{"compound": "NH3* → NH2* + H* on Ru(10-15) with 1.2 2,3-dimethylbutadiene molecules per nm² preadsorbed", "system": "1.69 nm² cell, dmbd: 2,3-dimethylbutadiene", "method": "optB88-vdW//rev-vdW-DF2", "remark": "the same calculation in rev-vdW-DF2 missed its lab check on clean surfaces' barriers", "activation barrier from the adsorbed reactant [eV]": 0.78, "reverse activation barrier from the separately adsorbed products [eV]": 1.50}
{"compound": "RhCl(CO)2(a) → RhCl(CO)(a) + CO(a) on silicon-precovered rhodium (211) at 3.7 Si nm⁻²", "system": "lateral cell area: 1.07 nm²", "method": "RPBE//rev-vdW-DF2", "remark": "a bond is so stretched that an adsorbate may be little more than its pieces; a ligand is bound by another atom than usual; an adsorbed state may be short-lived; it may split as it lands; the top lies below the separated reactants or products", "activation barrier from the adsorbed reactant [eV]": -0.01}
{"compound": "reaction Ir(EtCp)(cod)* → Ir(cod)* + (EtCp)* on Ir(211) precovered with 1.1 (EtCp) per nm²", "system": "1.82 nm² cell, cod: 1,5-cyclooctadiene", "method": "r2SCAN+rVV10//rev-vdW-DF2", "remark": "the same calculation in rev-vdW-DF2 missed its lab check on clean surfaces' barriers; the layer rearranges into a higher form than its reference, and a lower one may exist; an adsorbate's ring lies on the surface, and has nearly left its metal; the barrier may be far too high, as the path may not begin at the reactant's lowest pose; the search may have missed a lower arrangement of the layer; the path may rise further; only an estimate, as no saddle converged", "activation barrier from the adsorbed reactant [eV]": 3.56}
{"compound": "reaction Mo(C6H6)2* → Mo(cyclo[CCHCHCHCHCH])(C6H6)* + H* on Mo(321) precovered with 10.8 H per nm²", "system": "lateral cell area: 1.67 nm²", "method": "r2SCAN+rVV10//rev-vdW-DF2", "remark": "the same calculation in rev-vdW-DF2 missed its lab check on clean surfaces' barriers; an adsorbate's ring lies on the surface, and has nearly left its metal", "activation barrier from the adsorbed reactant [eV]": 0.59}